DFT (r2SCAN) run on hexagonal Zr₂Co₃Al intermetallic (P6₃/mmc, #194) finished: magnitude of the Co quadrupole coupling constant = 24.9 MHz, highest Co NQR frequency = 5.00 MHz, Vzz(Al) = -1.19 ×10²¹ V/m², η of the EFG at Al = 0.00, magnitude of the Al quadrupole coupling constant = 4.23 MHz, highest Al NQR frequency = 1.27 MHz
DFT (r2SCAN) run on La3WO6Cl3 (P63/m) finished: magnitude of the Cl quadrupole coupling constant = 6.55 MHz, highest Cl NQR frequency = 3.41 MHz
DFT (r2SCAN) run on orthorhombic CeCuInS₃ (cerium copper indium sulfide) (Cmcm, #63) finished: magnitude of the In quadrupole coupling constant = 33.8 MHz, highest In NQR frequency = 5.63 MHz
r²SCAN+rVV10 run on Ba3Sr3Sb2N2 (P63/mmc) finished: magnitude of the Sr quadrupole coupling constant = 153 MHz, highest Sr NQR frequency = 25.4 MHz, Vzz(N) = -0.166 ×10²¹ V/m², η of the EFG at N = 0.00, magnitude of the N quadrupole coupling constant = 0.082 MHz, highest N NQR frequency = 0.062 MHz
DFT (r2SCAN) run on orthorhombic CaLaMg₄ intermetallic (Imm2, #44) finished: magnitude of the La quadrupole coupling constant = 31.0 MHz, highest La NQR frequency = 6.64 MHz
DFT (r2SCAN) run on La2Pd2Al (Immm) finished: magnitude of the Pd quadrupole coupling constant = 252 MHz, highest Pd NQR frequency = 75.2 MHz, Vzz(Al) = -0.73 ×10²¹ V/m², η of the EFG at Al = 0.98, magnitude of the Al quadrupole coupling constant = 2.59 MHz, highest Al NQR frequency = 0.688 MHz
r²SCAN+U run on monoclinic Mg₃MnO₂(BO₃)₂ (C2/m, #12) finished: magnitude of the B quadrupole coupling constant = 2.68 MHz, highest B NQR frequency = 1.42 MHz
r²SCAN+rVV10 run on rhombohedral Ba(NH₃)₂Br₂ (R3̄m, #166) finished: magnitude of the N quadrupole coupling constant = 3.47 MHz, highest N NQR frequency = 2.61 MHz, Vzz(H) = 3.49 ×10²¹ V/m², η of the EFG at H = 0.12, magnitude of the H quadrupole coupling constant = 0.241 MHz, highest H NQR frequency = 0.188 MHz
r²SCAN+U run on orthorhombic BaSrFe₄O₈ (barium strontium iron oxide) (Cmc2₁, #36) finished: magnitude of the Sr quadrupole coupling constant = 53.7 MHz, highest Sr NQR frequency = 8.83 MHz
DFT (r2SCAN) run on SrZnOS (Cmc21) finished: magnitude of the Zn quadrupole coupling constant = 17.5 MHz, highest Zn NQR frequency = 5.10 MHz, Vzz(O) = 6.69 ×10²¹ V/m², η of the EFG at O = 0.62, magnitude of the O quadrupole coupling constant = 4.14 MHz, highest O NQR frequency = 1.17 MHz
r²SCAN+U run on tetragonal nickel tantalate (NiTa₂O₆) (P4₂/mnm, #136) finished: magnitude of the Ta quadrupole coupling constant = 677 MHz, highest Ta NQR frequency = 132 MHz
r²SCAN+rVV10 run on triclinic C₂₆H₂₄Cl₂CoN₄O₈ (P1̄, #2) finished: magnitude of the Cl quadrupole coupling constant = 68.4 MHz, highest Cl NQR frequency = 34.3 MHz
DFT (r2SCAN) run on monoclinic strontium sulfite (SrSO₃) (P2₁/m, #11) finished: magnitude of the S quadrupole coupling constant = 34.2 MHz, highest S NQR frequency = 17.1 MHz
DFT (r2SCAN) run on Ba2Au3InAl4 (P-4m2) finished: magnitude of the In quadrupole coupling constant = 241 MHz, highest In NQR frequency = 40.2 MHz
r²SCAN+rVV10 run on monoclinic LiCaBr₃ (lithium calcium bromide) (P2₁/m, #11) finished: magnitude of the Ca quadrupole coupling constant = 0.716 MHz, highest Ca NQR frequency = 0.149 MHz
DFT (r2SCAN) run on tetragonal CaAu₅Zn intermetallic (I4̄m2, #119) finished: magnitude of the Zn quadrupole coupling constant = 12.2 MHz, highest Zn NQR frequency = 3.66 MHz
DFT (r2SCAN) run on hexagonal CaScMg₆ intermetallic (P6̄m2, #187) finished: magnitude of the Sc quadrupole coupling constant = 7.88 MHz, highest Sc NQR frequency = 1.69 MHz
r²SCAN+rVV10 run on SrHfSb2 (R-3m) finished: magnitude of the Hf quadrupole coupling constant = 480 MHz, highest Hf NQR frequency = 103 MHz, Vzz(Sb) = -3.13 ×10²¹ V/m², η of the EFG at Sb = 0.00, magnitude of the Sb quadrupole coupling constant = 41.1 MHz, highest Sb NQR frequency = 12.3 MHz
DFT (r2SCAN) run on tetragonal Ti₂Ni₉Sb (titanium nickel antimonide) (P4/mmm, #123) finished: magnitude of the Sb quadrupole coupling constant = 61.3 MHz, highest Sb NQR frequency = 18.4 MHz
DFT (r2SCAN) run on Ni5Zn2GeB2 (P4/mbm) finished: magnitude of the Ge quadrupole coupling constant = 29.8 MHz, highest Ge NQR frequency = 4.96 MHz, Vzz(B) = -0.69 ×10²¹ V/m², η of the EFG at B = 0.45, magnitude of the B quadrupole coupling constant = 0.681 MHz, highest B NQR frequency = 0.352 MHz
r²SCAN+rVV10 run on GaGeSe3 (P-31m) finished: magnitude of the Ge quadrupole coupling constant = 33.9 MHz, highest Ge NQR frequency = 5.65 MHz, Vzz(Se) = 24.2 ×10²¹ V/m², η of the EFG at Se = 0.26
r²SCAN+U run on Ca2NiCoO6 (I4/m) finished: magnitude of the Ni quadrupole coupling constant = 6.83 MHz, highest Ni NQR frequency = 3.41 MHz, Vzz(Co) = 14.7 ×10²¹ V/m², η of the EFG at Co = 0.00, magnitude of the Co quadrupole coupling constant = 149 MHz, highest Co NQR frequency = 32.0 MHz
r²SCAN+rVV10 run on tetragonal MnZn₄Po₅ (I4̄, #82) finished: magnitude of the Zn quadrupole coupling constant = 0.759 MHz, highest Zn NQR frequency = 0.218 MHz
r²SCAN+rVV10 run on tetragonal La₅Sb₂NSe (P4/mmm, #123) finished: magnitude of the N quadrupole coupling constant = 2.99 MHz, highest N NQR frequency = 2.24 MHz, Vzz(Se) = -12.7 ×10²¹ V/m², η of the EFG at Se = 0.00